RPBE//rev-vdW-DF2 predicts that the elementary step RhF6* → RhF5* + F* on F-covered Rh(111) with 9.9 preadsorbed F atoms per nm² (A = 1.01 nm²) (remark: it binds differently on the clean surface) has a coverage-induced shift of the transition-state energy from its clean-surface value, both relative to the gas phase of 2.83 eV.

RPBE//rev-vdW-DF2 gives the surface reaction HCHO* → HCO* + H* on the (0001) face of ruthenium at an initial methylcyclopentadienyl (MeCp) coverage of 1.9 nm⁻² (A = 1.59 nm²) (remark: the clean surface's cell may differ in width) a coverage-induced shift of the transition-state energy from its clean-surface value, both relative to the gas phase of -0.03 eV.

rev-vdW-DF2 predicts that the reaction Ir(hfac)(CO)2* → Ir(CO)2* + hfac* on Ir(111) precovered with 6.2 CH3 per nm² (1.61 nm² cell, hfac: hexafluoroacetylacetonate) (remark: this method missed its lab check on clean surfaces' barriers; the barrier may be too high, as the path starts above the reactants' lowest state; the clean surface's value is doubtful) has a coverage-induced shift of the transition-state energy from its clean-surface value, both relative to the gas phase of 2.31 eV.

optB88-vdW//rev-vdW-DF2 gives the reaction SiH(CH3)3* → SiH(CH3)2* + CH3* on Mo(110) precovered with 10.7 O per nm² (1.12 nm² cell) (remark: the same calculation in rev-vdW-DF2 missed its lab check on clean surfaces' barriers; the layer has a lower arrangement that the search missed; a lower path, on which other bonds change too, may exist; the clean surface's value is doubtful; further bonds break past the saddle) a coverage-induced shift of the transition-state energy from its clean-surface value, both relative to the gas phase of 0.26 eV.

RPBE//rev-vdW-DF2 gives the reaction TiCpCl3* → TiCpCl2* + Cl* on Al-terminated Al3Ti(110) precovered with 2.9 CH3CH(CH2)CH3 per nm² (A = 1.4 nm²) (remark: the layer rearranges into a higher form than its reference, and a lower one may exist; the search may have missed a lower arrangement of the layer; it binds differently on the clean surface) a coverage-induced shift of the transition-state energy from its clean-surface value, both relative to the gas phase of 1.51 eV.

RPBE//rev-vdW-DF2 gives the reaction Ni(CH2CHCH2)(Cp)* → Ni(CH2CHCH)(Cp)* + H* on Ni/Si-terminated NiSi(111) precovered with 1.7 CH2CHCH2 per nm² (1.16 nm² cell) (remark: the clean surface was searched harder than the layer; it binds differently on the clean surface) a coverage-induced shift of the transition-state energy from its clean-surface value, both relative to the gas phase of 0.07 eV.